compound	space group	theory	remark	result
NaMnAs	No. 129	DFT-r2SCAN	-	Neel temperature 351 K; mean field temperature 1120 K; magnon bandwidth 132 meV; fastest magnon speed 36 km/s
Ni2IrPt	No. 123	DFT-r2SCAN	-	Neel temperature 364 K; mean field temperature 412 K; Curie Weiss temperature 192 K; fastest magnon speed 53 km/s
SrMn2S4	No. 43	DFT-r2SCAN	-	Neel temperature 88 K; slowest magnon speed 5.6 km/s
RaFeO3	R3m	DFT-r2SCAN	-	Neel temperature 341 K; magnon bandwidth 109 meV; fastest magnon speed 8.4 km/s; slowest magnon speed 3.5 km/s
BaFeAl3	No. 221	DFT-r2SCAN	The state that began with all its spins parallel has moments of quite other sizes, and lies 43 meV per spin above this order in r2SCAN, which is far less than in the model. So its spins don't follow the model, and none of these values can be relied on	Neel temperature 388 K; Curie Weiss temperature -215 K; magnon bandwidth 249 meV; fastest magnon speed 66 km/s
Sc2CoPdC	P4/mmm	DFT-r2SCAN	-	Neel temperature 123 K; mean field temperature 447 K; Curie Weiss temperature -124 K; magnon bandwidth 374 meV; fastest magnon speed 150 km/s
CrRu4Al3	No. 123	DFT-r2SCAN	-	Neel temperature 288 K
Cs3Mn2InBr9	No. 164	DFT-r2SCAN	-	Neel temperature 131 K; mean field temperature 187 K; Curie Weiss temperature 42 K; fastest magnon speed 9.1 km/s
GaCrS3	No. 62	DFT-r2SCAN	-	Neel temperature 99 K; fastest magnon speed 4.3 km/s
AlCrS3	No. 62	DFT-r2SCAN	-	Neel temperature 40 K; fastest magnon speed 1.5 km/s
3R-TaS2	-	DFT-r2SCAN	-	Neel temperature 165 K; mean field temperature 299 K; Curie Weiss temperature 47 K
MnAlGeO5	Pnnm	DFT-r2SCAN	-	Neel temperature 102 K; Curie Weiss temperature -203 K; magnon bandwidth 31 meV; fastest magnon speed 12 km/s
LaCrRuO6	No. 2	DFT-r2SCAN	-	Neel temperature 53 K; mean field temperature 185 K; Curie Weiss temperature -147 K; magnon bandwidth 47 meV; fastest magnon speed 13 km/s; slowest magnon speed 3.4 km/s